Calculated properties

Crystal & System & Functional & Remark & Effective formation energy with chemical potentials set by the stoichiometric bulk crystal at 300 °C [eV] \\
\hline
V_Mo at C11b MoSi2(112) surfaces terminated by Si & surface reconstructed within the as-cleaved cell, lowest-energy structure found & r2SCAN meta-GGA & not checked against measurements; its lowest form is Si vacancy plus Mo vacancy plus Si adatom; a lower form of the defect may exist; may depend on the cell's size; uses lower magnetic states in which it wasn't relaxed; this form of the face wouldn't be stable in equilibrium; may not be converged with the cell's size & 1.45 \\